compound, case, method, remark, bond distance R(F–Cl) [Å], bond length between adsorbate F and surface Ti [Å], height relative to the topmost heavy atom of the surface before adsorption [Å]
clean (101)-oriented anatase-type TiO2 surface, "F atom (bonded to Cl, and to Ti of the surface; one of 2 alike) of intact adsorbed ClF3, adsorption density 0.86 nm⁻²", r2SCAN+rVV10, "at best metastable, as a reacted form is lower", 1.85, 2.18, 1.3